Simulation summary

crystal & symmetry & system & theory & specific surface energy [J/m2] \\
\hline
LaTa2O6 & C2/m & (40-3) surface & DFT (r2SCAN) & 0.9 \\